DFT results

Crystal	Space group	Theory	Remark	Energy of mixing from FrCdCl3 and FrCdI3 in the Pm-3m structure [meV/atom]
FrCdICl2	P4/mmm	optPBE-vdW	doubtful: the cell and its end members may not have kept one structure	38.09